Computed values

formula, symmetry, system, theory, lattice constant a [Å], lattice constant c [Å], density [g/cm³], mean distance to the nearest neighbour [Å], shortest distance from Hf to its first shell of neighbours [Å], longest distance from Hf to its first shell of neighbours [Å]
tetragonal HfTiSi, P4/nmm, uniaxial strain ∥ [110]: +1.6%, DFT (r2SCAN), 3.785, 7.233, 8.155, 2.688, 2.743, 2.791